Compound & Case & Theory & Remark & g(E$_F$) for cation layer 1 [per eV per cation] & g(E$_F$) for cation layer 2 [per eV per cation] & g(E$_F$) for cation layer 3 [per eV per cation] & g(E$_F$) for cation layer 4 [per eV per cation] & g(E$_F$) for cation layer 5 [per eV per cation] & g(E$_F$) for cation layer 6 [per eV per cation] \\
\hline
polar orthorhombic Hf$_{0.5}$Zr$_{0.5}$O$_2$(111) thin film (space group Pca2_1) with iridium (111) top and bottom electrodes shorted together & 6 cation planes thick, ordered alloy, fcc Ir strained to fit the film, abrupt single-domain model, polarization counted from cubic fluorite, polarized from bottom to top, with one O vacancy in the outermost layer at the top interface, one per 45 Å², neutral cell, planes counted from the interface that the polarization points away from & r²SCAN+rVV10 & not checked against measurements & 0.050 & 0.0029 & 0.00017 & 0.00025 & 0.0043 & 0.085 \\
short-circuited asymmetric capacitor of tetragonal BaTiO$_3$ (001) (P4mm) on SrRuO$_3$(001) with SrO termination, topped by Pd(001) & 17 cation planes thick, ending in TiO2, cubic perovskite SrRuO3 and fcc Pd strained to fit the film, abrupt single-domain model, polarized away from the top interface, reached by spontaneous reversal from the opposite polarity, planes counted from the interface that the polarization points away from & r²SCAN+rVV10 & not checked against measurements & 0.10 & 0.011 & 0.0073 & 0.00025 & 0.00034 & 5.7e-06 \\
shorted metal-ferroelectric-metal structure of Pca2_1 Hf$_{0.5}$Zr$_{0.5}$O$_2$(001) with Ti-terminated TiN(111) as top and bottom electrodes & 8 cation planes thick, ordered alloy, rock-salt TiN strained to fit the film, single domain, polarization counted from cubic fluorite, with Si in place of all the outermost cations at its top interface, polarized toward the top interface, planes counted from the interface that the polarization points away from & r²SCAN+rVV10 & not checked against measurements; an interface reacted & 0.21 & 0.013 & 0.0019 & 0.00027 & 0.00063 & 0.0043 \\